Computed values

Fm-3m ZrB12(111) on R-3m Ba2PCl(0001) by r²SCAN+rVV10 with HSE06 band edges (remark: this method failed a lab check: a barrier's change between two metals on one substrate) => electron barrier 1.46 eV, hole barrier 0.358 eV
SiC(110) (F$\bar{4}$3m) on TiO$_2$(100) (P4$_2$/mnm), coincidence cell 3 by r²SCAN+rVV10 => work of separation 1.78 J/m², shortest distance across 1.45 Å, interface dipole -0.409 eV
tetragonal Ti$_4$MgN$_5$ (I4/m) by r2SCAN meta-GGA => density 5.00 g/cm³, energy above competing phases -2 meV/atom, cohesive energy 6.25 eV/atom, states at Fermi level 0.26 per eV per atom
I4/mmm Hf3Te2(001) on Pnnm Pd2B(010), fit 2 by r²SCAN+rVV10 => work of separation 0.949 J/m², shortest distance across 2.68 Å, contact potential -0.495 eV
I4/mmm In(110) on Pm-3m Mg3NF3(100), fit 2 by r²SCAN+rVV10 (remark: this method failed a lab check: work of separation) => work of separation 0.516 J/m²
bcc Cs(110)/β-PbF$_2$(110) by r²SCAN+rVV10 with HSE06 band edges (remark: this method failed a lab check: a barrier's change between two metals on one substrate) => electron barrier 0.809 eV, hole barrier 4.62 eV
rhombohedral LiRhO$_2$(10$\bar{1}$4) on cubic InP(100) by r²SCAN+rVV10 => shortest distance across 1.66 Å, interface dipole -1.96 eV
tetragonal W$_5$Si$_3$(110) on cubic Ca(110) by r²SCAN+rVV10 => work of separation 2.25 J/m², shortest distance across 2.93 Å, contact potential 1.81 eV